## trigonal CoZn5O6 in P3m1, #156, (0001)-plane biaxial strain: +2%
DFT (PBE) results
maximum local spin moment: 2.664 μB

## InGaAs2 in R-3m, on the lattice of InGaTe2
CHGNet 0.3.0 (machine-learned potential) results
lowest q = 0 optical phonon frequency ν_opt (minus sign if imaginary): -74.55 cm⁻¹

## trigonal ordered MoSe1.5Te0.5 in P3m1, #156, uniaxially strained by +1.5% along [0001], zero transverse strain
DFT-LDA results
strain energy: 0.893 meV per atom
uniaxial stress σ (positive in tension): 0.872 GPa

## orthorhombic NaAs in P212121, #19, at 3 GPa
DFT (PBEsol) results
unit-cell edge length a: 5.751 Å
calculated density: 3.746 g cm⁻³
avg. NN distance rNN: 2.634 Å
shortest Na nearest-neighbour distance: 2.828 Å
maximum first-shell bond length around sodium: 3.145 Å
relative volume change: -9.088 %